Computed values

ScZrMnSi₂ (C2/m, #12); DFT (r2SCAN) (remark: With all its spins parallel, the crystal lies 100 meV per spin above this order in r2SCAN, which is far more than in the model. So its spins don't follow the model, and none of these values can be relied on); Néel temperature T_N 520 K; T_ord (mean field) 738 K; θ_CW 499 K; energy span of the magnon dispersion 202 meV; maximum magnon velocity 23 km s⁻¹
stannite Cu₂ZnSiTe₄ (I-42m, #121); GW (G0W0@r2SCAN); calculated smallest valence-to-conduction band separation at the same k-point 1.22 eV; calculated band-gap energy (incl. SOC) 0.98 eV; calculated smallest direct gap including spin–orbit coupling (SOC) 1.05 eV [expt.: band gap = 1.47 eV (stannite, 300 K, direct)]
anhydrous calcium tartrate (C222₁, #20), at 300 kelvin; DFT (r2SCAN); 4ph percentage of the scattering rate of heat-carrying modes 10; tunnelling contribution as a percentage of thermal conductivity 18
Tl₃CeSb₂S₆ (C2/m, #12), antimony-121 Mössbauer spectra; r2SCAN+rVV10; Sb IS vs. InSb -8.52 mm/s; e²qQ for Sb 0.49 mm/s; principal EFG component V_zz at the Sb site -1.13 ×10²¹ V/m²; antimony electric field gradient (EFG) asymmetry parameter 0.38
Pt₂IrTe₆ (C2/m, #12); r2SCAN+rVV10; principal EFG component V_zz at the Pt site 8.49 ×10²¹ V/m²; platinum electric field gradient (EFG) asymmetry parameter 0.12; principal EFG component V_zz at the Ir site 11.8 ×10²¹ V/m²; iridium electric field gradient (EFG) asymmetry parameter 0.07; absolute value of eQV_zz/h at the iridium nucleus 233 MHz; highest zero-field quadrupole resonance frequency of the Ir nuclei 117 MHz
gamma-lithium metaborate, B interstitial, in the growth environment that most promotes this defect; r2SCAN with HSE06 band edges (remark: further charges may be stable); defect formation energy ΔH_D,q (q = +3, E_F = E_V) -6.80 eV; defect formation energy ΔH_D,q (q = +1, E_F = E_V) 0.29 eV; defect formation energy ΔH_D,q (q = 0, E_F = E_V) 6.24 eV; defect formation energy ΔH_D,q (q = -1, E_F = E_V) 11.67 eV; defect formation energy ΔH_D,q (q = -2, E_F = E_V) 19.01 eV; defect formation energy ΔH_D,q (q = -3, E_F = E_V) 27.01 eV
RbCe2S4 (Pnma); r2SCAN+rVV10; S 3p-band center vs. E_F (occupied states) -2.35 eV
R3m GeTe(11-20) on R-3c InF3(10-14); r2SCAN+rVV10 with HSE06 band edges; VBO (film − the substrate) 5.82 eV; CBO (film − the substrate) -0.02 eV
post-perovskite magnesium metagermanate (Cmcm, #63), Li replacing Mg, in the growth environment that most promotes this defect; r2SCAN with HSE06 band edges (remark: further charges may be stable); defect formation enthalpy with the Fermi energy at midgap -0.07 eV
Cr₂Rh₆Ir (C2/m, #12); r2SCAN + spin-orbit coupling; m_L(Cr) with the spin axis along [1 0 0.52] 0.030 Bohr magnetons; m_L(Ir) with the spin axis along [1 0 0.52] 0.118 Bohr magnetons; μ_orb of Cr (spins ∥ b) 0.016 Bohr magnetons; μ_orb of Ir (spins ∥ b) 0.072 Bohr magnetons
gallium orthovanadate (Cmcm, #63), Si replacing vanadium, in the growth environment that most promotes this defect; r2SCAN with HSE06 band edges; defect formation enthalpy with the Fermi energy at midgap 1.55 eV
iron(II) orthosilicate (R-3, #148), at 600 kelvin; r2SCAN+U; 50% thermal conductivity accumulation frequency 101 cm-1; 90% thermal conductivity accumulation frequency 282 cm-1
Ti2Ni5Ir (Pbam); DFT (r2SCAN); absolute value of eQV_zz/h at the iridium nucleus 309 MHz; highest zero-field quadrupole resonance frequency of the Ir nuclei 157 MHz
Ag₂CdO₄ (I4₁/a, #88); GW (G0W0@r2SCAN); calculated smallest valence-to-conduction band separation at the same k-point 1.74 eV; Z_VBM 0.68; QP renormalization factor Z_CBM 0.72; calculated band-gap energy (incl. SOC) 1.72 eV; calculated smallest direct gap including spin–orbit coupling (SOC) 1.74 eV
BiCuW₂O₈ (P-1, #2), Nb replacing W, in the growth environment that most promotes this defect; r2SCAN with HSE06 band edges (remark: further charges may be stable); defect formation energy ΔH_D,q (q = 0, E_F = E_V) 0.22 eV; defect formation energy ΔH_D,q (q = -1, E_F = E_V) 0.81 eV
GaTiSbO₆ (P4₂nm, #102); r2SCAN + spin-orbit coupling; intrinsic σ/τ along the a axis at 900 K 8e-06 ×10¹⁸ per Ω m s; relaxation-time-normalized electrical conductivity of the undoped crystal parallel to the c axis at 900 K 1.4e-05 ×10¹⁸ per Ω m s